First-principles data

defect chalcopyrite CdGa₂Se₄, neutral Se monovacancy, selenium-rich environment; r2SCAN+rVV10; ΔE_f 2.77 eV
PbDy₄Te₃ (Cmmm), neutral Te monovacancy, tellurium-rich environment; r2SCAN+rVV10; ΔE_f 4.26 eV